First-principles data

formula & symmetry & system & functional & remark & result \\
\hline
ZrIrAl & Pnma & (210) surface & RPBE & - & DFT-RPBE adsorption energy E_ads of O -1.74 eV; DFT-RPBE NH₂ adsorption energy -0.76 eV; RPBE-calculated ΔE_ads(O) − ΔE_ads(NH₂) -0.97 eV \\
trigonal Ga₃Ag₇Mg₂ (112̄0) surface & P3̄m1, no. 164 & - & RPBE & relaxed again to a volume 8% larger than its try's & DFT-RPBE adsorption energy E_ads of O 0.16 eV; DFT-RPBE CO adsorption energy -0.20 eV; RPBE-calculated ΔE_ads(O) − ΔE_ads(CO) 0.36 eV \\
MgV10Cu7 & Amm2 & (001) surface & RPBE & - & DFT-RPBE adsorption energy E_ads of O -0.58 eV; DFT-RPBE CO adsorption energy -0.56 eV; RPBE-calculated ΔE_ads(O) − ΔE_ads(CO) -0.01 eV \\
Ba2Pd3Ag8Cd6 & R-3m & (10-11) surface & RPBE & relaxed again to a volume 8% larger than its try's & DFT-RPBE adsorption energy E_ads of O 0.26 eV; DFT-RPBE CO adsorption energy -1.14 eV; RPBE-calculated ΔE_ads(O) − ΔE_ads(CO) 1.41 eV \\
rhombohedral In₂Ni₃Fe₃N₂ (011̄2) surface & R3̄m, no. 166 & - & RPBE & - & DFT-RPBE adsorption energy E_ads of O 0.49 eV; DFT-RPBE CO adsorption energy -1.51 eV; RPBE-calculated ΔE_ads(O) − ΔE_ads(CO) 2.00 eV \\
rhombohedral Ag₁₇Ca₂ & R3̄m, no. 166 & - & RPBE & −0.94 eV and +0.13 eV on other faces & DFT-RPBE adsorption energy E_ads of O 0.48 eV \\
VPt8 & I4/mmm & (301) surface & RPBE & - & DFT-RPBE adsorption energy E_ads of O -0.45 eV; DFT-RPBE CO adsorption energy -1.38 eV; RPBE-calculated ΔE_ads(O) − ΔE_ads(CO) 0.93 eV \\
Pt2Si & I4/mmm & slab: large & RPBE & +0.19 eV on another face & DFT-RPBE adsorption energy E_ads of O 0.77 eV \\
trigonal Cu₂Pt₁₃Ni₃ (0001) surface & P31m, no. 157 & slab: large & RPBE & - & DFT-RPBE adsorption energy E_ads of O 1.70 eV; DFT-RPBE OH adsorption energy 1.07 eV; RPBE-calculated ΔE_ads(O) − ΔE_ads(OH) 0.62 eV \\
cubic Ni₇Ge (111) surface & Fm3̄m, no. 225 & - & RPBE & - & DFT-RPBE adsorption energy E_ads of O 0.24 eV \\
tetragonal In₈Rh₈RuNi₇Mg₈ (100) surface & I4̄m2, no. 119 & - & RPBE & - & DFT-RPBE adsorption energy E_ads of O -0.18 eV; DFT-RPBE adsorption energy E_ads of N -0.76 eV; nitrogen adsorption energy minus oxygen adsorption energy calculated with the RPBE functional -0.58 eV \\
tetragonal TaCu₆O₈ (100) surface & I422, no. 97 & - & RPBE & - & DFT-RPBE adsorption energy E_ads of O 2.40 eV; DFT-RPBE OH adsorption energy 0.66 eV; RPBE-calculated ΔE_ads(O) − ΔE_ads(OH) 1.74 eV \\